Computed values

Q: What does r2SCAN+U give for CrF3 in R-3c?
A: The magnetization M is 0.00 μB per atom.

Task: estimate the G0W0 with the Bethe-Salpeter equation (from r2SCAN) result for tetragonal Y2WO6 in I-42m, No. 121 (remark: estimated for the indirect exciton, with the direct one at 5.14 eV).
Answer: calculated optical band gap (G0W0-BSE) 4.93 eV

Q: What does the RPA on the volume (on r2SCAN's orbitals) give for SrRh2H7 in Cmmm?
A: The volume in the random-phase approximation is 8.76 A^3/atom.

Task: estimate the r2SCAN+U result for cupromolybdite (Cu3Mo2O9).
Answer: magnetization M 0.00 μB per atom

Task: estimate the HSE06 result for cubic Na2Sn2O3 in I2_13, No. 199.
Answer: calculated electronic band gap 0.53 eV

Q: What does r2SCAN+U give for rhombohedral Bi2CuFeO6 in R3, No. 146?
A: The calculated density is 8.69 g/cm^3 and the decomposition energy (negative if stable) is 64 meV per atom.

Q: What does r²SCAN give for orthorhombic Re2Co3Al in Cmmm, No. 65?
A: The largest atomic magnetic moment is 1.46 Bohr magnetons, the magnetic polarization J is 0.00 T, the Fermi-level spin polarization magnitude is 0.00 % and the energy advantage of parallel spin alignment over the best alternative arrangement is -14 meV per magnetic atom.

Task: estimate the r²SCAN result for the tetragonal ZrFe5Si3 (001) surface in P4/mmm, No. 123.
Answer: γ_surf 2.21 J m⁻²

Q: What does derived from the RPA on formation and cohesion (on r2SCAN's orbitals) give for Ruddlesden–Popper Ba3Zr2O7?
A: The RPA formation energy per O atom is -5.97 eV.

Task: estimate the derived from the RPA on a second structure type (on r2SCAN's orbitals) result for zinc-blende BeSe in F-43m, No. 216.
Answer: absolute RPA energy difference from the rock-salt structure 607 meV per atom

Q: What does r2SCAN+U+rVV10 give for cubic CaMo2O4 in Fd-3m, No. 227?
A: The calculated density is 5.19 g/cm^3 and the decomposition energy (negative if stable) is 56 meV per atom.

Task: estimate the r²SCAN result for monoclinic Mg5CdO6 in C2/m, No. 12.
Answer: calculated density 4.56 g/cm^3, decomposition energy (negative if stable) 55 meV per atom and atomization energy per atom 4.85 eV atom⁻¹

Q: What does r2SCAN+rVV10 give for Cd3BeTe4 in I-42m?
A: The shear modulus of elasticity is 18 GPa and the E-modulus is 48 GPa.

Task: estimate the r²SCAN result for NaCl-type SnTe.
Answer: calculated min. direct gap 0.13 eV
In the lab, it shows a band gap of 0.3 eV (0 K).

Q: What does an optimally tuned hybrid (PBE-based, with a spin-orbit correction) give for monoclinic Cd2Ge2As3P in C2, No. 5?
A: The offset of the lowest direct gap above the band gap, calculated with the optimally tuned hybrid is 0.00 eV.

Q: What does r²SCAN give for the monoclinic Ga2O3 (110) surface in Cc, No. 9 (remark: may be polar)?
A: The γ_surf is 1.07 J m⁻².